Computed values

the gas-phase dissociation AsHEt⁻ → AsH⁻ + C2H5
functional: ωB97M-V//ωB97X-D3(BJ)
remark: not checked against measurements
ΔE of dissociation at 0 K: 2.32 eV

the gas-phase dissociation SbO2⁻ → SbO + O⁻
functional: ωB97M-V//ωB97X-D3(BJ)
remark: not checked against measurements
ΔE of dissociation at 0 K: 5.02 eV

gas-phase dissociation Ta(CH2Ph)Cl4⁻ → Ta(CH2Ph)Cl3 + Cl⁻
functional: ωB97M-V//ωB97X-D3(BJ)
remark: not checked against measurements
ΔE of dissociation at 0 K: 2.48 eV

the gas-phase dissociation SeH(SiH3)⁻ → SeH⁻ + SiH3
functional: ωB97M-V//ωB97X-D3(BJ)
remark: not checked against measurements; the ion is at best metastable
ΔE of dissociation at 0 K: 0.84 eV